Simulation summary

hybrid DFT (HSE06) predicts that neutral Al on the Ge site (Al<sub>Ge</sub>) in trigonal Al<sub>3</sub>RhLa<sub>3</sub>Ge<sub>2</sub> (space group P31m) (27-atom supercell, referenced to the pure elements) (remark: doubtful: it includes the strain energy of another functional's geometry) has a formation energy of 1.08 eV. DFT (r2SCAN) predicts that neutral H in an interstitial position (H<sub>i</sub>) in orthorhombic Pt<sub>3</sub>Rb<sub>2</sub>S<sub>4</sub> (space group Fmmm) (36 atoms per supercell) has a total spin moment m<sub>s</sub> of the cell of 1 μB and a maximum local spin moment of 0.281 μB. EV93 predicts that monoclinic CrRbCl<sub>3</sub> (space group C2/c) (remark: not the ground state) has a total magnetic moment per atom of 0.80 μ_B/atom. DFT (PBEsol) gives the monoclinic BaCs<sub>2</sub>I<sub>4</sub> (010) surface (space group C2/m) (t<sub>film</sub> = 10.2 Å) an E<sub>vac</sub> − E<sub>CBM</sub> of 2.09 eV. rev-vdW-DF2 gives the (110) surface of TiNb3 (space group Fm-3m) (18.4 Å film) a work function Φ of 4.71 eV. hybrid DFT (HSE06) predicts that substitutional Sn on the Si site (Sn<sub>Si</sub>) in ilmenite-type zinc metasilicate (space group R-3) (x_Sn = 12.5%) has a calculated max. energy gap near E<sub>F</sub> of 5.330 eV and a calculated E<sub>gap</sub> (HOMO-LUMO) of 5.330 eV. SOGGA predicts that the (10-11) surface of Li2ZrF6 (space group P-31m) (12.6 Å film) (remark: doubtful: it includes the strain energy of another functional's geometry) has a surface energy per unit area of 0.37 J/m2. DFT-LDA predicts that the (100) surface of CrCoPt2 (space group I4/mmm) (5.6 Å film) (remark: not the ground state) has a total magnetic moment per atom of 1.19 μ_B/atom.